Calculated properties

formula  space group  system  theory  remark  stretching force constant between Mo and N (the nearest N) [eV/Å²]  stretching force constant between Mo and N (the 2nd nearest N) [eV/Å²]  stretching force constant between Mo and N (the 3rd nearest N) [eV/Å²]  stretching force constant between Mo and N (the 4th nearest N) [eV/Å²]
wurtzite aluminum nitride  P6_3mc  Mo atom occupying an Al lattice site, charge state -1, 4 unpaired electrons  DFT-PBEsol  rough, as an atom is too loosely held to be harmonic; rough, as its distortion may be an artifact of one k-point  9.3  7.7  10.5  5.7